{"formula": "4H-silicon carbide", "case": "fluorine at an interstitial site complexed with a boron dopant on a carbon site, charge-state-specific ground-state geometry", "xc": "DFT-HSE06", "remark": "not checked against measurements", "lowest principal value of the elastic dipole tensor for q = +2, EF = E_VBM (positive = expansive) [eV]": 5.8, "median eigenvalue of Pij for q = +2 and EF = Ev (positive = lattice expansion) [eV]": 22.6, "largest eigenvalue of the defect force-dipole tensor at charge +2, with the Fermi level at the valence band edge (positive when the defect expands the lattice) [eV]": 29.5}
{"formula": "mono-Cl-terminated Si(100)-(2×1) (one Cl bonded to each dimer atom)", "case": "etch step (*Ge)2SiCl2 + Cl(g) → (*Ge)SiCl3 + *Ge• (Cl• breaking the Si-Ge back bond, from the Si side; once the site has reacted with 1 Cl2; Ge in place of two of the site's Si neighbours), in-plane supercell area: 1.18 nm2", "xc": "RPBE//r2SCAN+rVV10", "remark": "r2SCAN+rVV10 missed its lab check on barriers; includes the strain of a crowded layer; semilocal DFT tends to lower or remove radicals' barriers; the path was followed in a higher electronic state; the saddle may be that of another motion; without the halogen atom's spin-orbit coupling", "transition state energy with respect to the separated reactants [eV]": 0.04}
{"formula": "amorphous InGaZnO4 bearing 6.9 OH groups per square nanometer", "case": "surface Zn atom (bonded to 4 O, and to O of the adsorbate; 2.4 Å below the adsorbate-free surface's top heavy atom) beside the adsorbed product of the step O-AlCl2* + H2O → O-AlCl(OH)* + HCl (earlier: AlCl3 monomer binds at O-H and loses Cl as HCl), at a coverage of 0.86/nm²", "xc": "HSE06 ΔSCF on r2SCAN+rVV10 geometries", "remark": "its lab check passed, but had no case like this; one small patch, and a learned potential made the glass; the surface is metastable, as it has a lower form; its calibration, in a metal, may not carry over; the product may have lower forms", "Zn 2p3/2 core-level binding energy (CLBE, from the surface's pre-adsorption vacuum level, aligned to one measured peak) [eV]": 1025.85}
{"formula": "Si22C22O33H66 supercell representing low-k OSG (SiCOH) with one terminal methyl per Si", "case": "one triplet O2 molecule, bottleneck of one cell, d(center–nearest atom) = 1.19 Å in the unperturbed host, guest–host d_min = 2.53 Å for O···H", "xc": "rev-vdW-DF2 on r2SCAN+rVV10 geometries", "remark": "not checked against measurements; the glass is a bond-switching model; the search can miss sites where the gas takes an electron or reacts; what the saddle joins is unconfirmed; one of the path's saddles is unconfirmed, so the barrier may be too low; the top is approximate, as no saddle converged", "permeation energy barrier ΔE_perm (top of the easiest pathway through the glass, with the free gas as zero) [eV]": 0.11, "overall diffusion barrier along the optimal minimum-energy path (MEP) through the glass, referenced to the lowest-energy site [eV]": 0.25}